First-principles data

Formula; Functional; Remark; Migration energy of the substitutional tin–copper vacancy complex [eV]
migration of Sn atoms through the bulk copper lattice; PBEsol; the same calculation in r2SCAN missed its lab check; 0.86